Formula  Space group  Case  Functional  Result
gamma-SeO2  Pmc21  +5.4% shear strain between [001] and [100]  rev-vdW-DF2  m_e* 0.89 m_0
RuO4 (ruthenium tetraoxide)  No. 15  -  evGW0@PBEsol  theoretical electronic band gap 5.20 eV
InFeO4  No. 109  -  r²SCAN  total magnetic moment per atom 0.00 Bohr magnetons per atom
Ba2SrCaTe4  P2/m  -  N12  softest optical mode frequency at q = 0 (negative if unstable) 43.37 cm^-1
AuSr2LiO4  No. 123  -  r²SCAN  atomic volume 14.0 Å³ per atom
Fe3As2O8  P-1  -  HSE06  ρ 4.423 g/cm³; avg. NN distance r_NN 1.750 Å; length of lattice vector a 5.207 Å; b lattice parameter 5.409 Å; cell length c 6.776 Å; average distance from the Fe site to its 4 nearest neighbors 2.060 Å
Mo3Se4  No. 166  on the lattice of Bi3Se4  optB86b-vdW  electronic density of states near the Fermi level (within about 0.2 eV) 0.809 states/eV per atom
CsBiSSe  R3m  +0.8% biaxial strain in the (0001) plane  r²SCAN  reciprocal of the direction-averaged inverse hole effective mass 0.852 m_0; ΔE vs. the undeformed cell 0.844 meV/atom; avg. in-plane stress (+ = tension) 0.514 GPa
PbHg2Zn3Se6  Pmm2  on the lattice of CdHg2Zn3Se6  vdW-DF-cx  theoretical electronic band gap 0.68 eV
Ti3Nb2S2Se8  No. 156  -  rev-vdW-DF2  ΔH_f -1.09 eV/atom
GeI3  No. 148  -  r2SCANh  theoretical electronic band gap 2.85 eV
Au4CdLi3Ba3  No. 8  -  PET-MAD-S 1.6 (machine-learned potential)  ΔH_f -0.60 eV/atom
RuPbO3  No. 11  at 6 GPa  r2SCAN+D3(BJ)  atomic volume 12.4 Å³ per atom
AlB4N5  No. 82  -3% uniaxial strain along [001]  PBEsol  atomic volume 6.6 Å³ per atom
MoTiW2Te8  No. 156  +1.6% uniaxial strain along [1-100]  mBEEF  electronic density of states near the Fermi level (within about 0.4 eV) 0.243 states/eV per atom
Ag4Y3LaO4  No. 107  -1% biaxial strain in the (100) plane  r²SCAN  theoretical electronic band gap 0.00 eV